First-principles data

crystal & system & theory & remark & net Pt atom uptake per ALD cycle at 300 °C [atoms/nm²] & net Si atom uptake per ALD cycle at 300 °C [atoms/nm²] & net Pt atom uptake per ALD cycle at 400 °C [atoms/nm²] & net Si atom uptake per ALD cycle at 400 °C [atoms/nm²] \\
\hline
thermal ALD of PtSi on Si-terminated PtSi(011) (axes b < a < c) from Pt(CH2CHCH2)2, then SiH3N(CH3)2 & doses: 10 Pa for 2 s then 100 Pa for 10 s, with 5 s purges & a mean-field microkinetic model on optB88-vdW//rev-vdW-DF2 (worse than guessing on published processes) & this model missed its lab check; growth from the precursor alone may be false; the model has no sink for the precursor's carbon, so any that stays limits growth; saturation is unsure, as dense layers rebuild the surface; no growth of PtSi, with solid C favoured; that may be false, as this functional puts deposition too far uphill; a gap in growth may be false, as a full layer can jam in the model & 0.00 & 0.00 & 0.023 & 0.023 \\